First-principles data

compound  case  method  remark  total magnetic moment per atom [μ_B/atom]
rock salt neptunium monotelluride  (110)-oriented surface, film 10.8 angstroms in thickness  DFT (PBEsol)  doubtful  2.30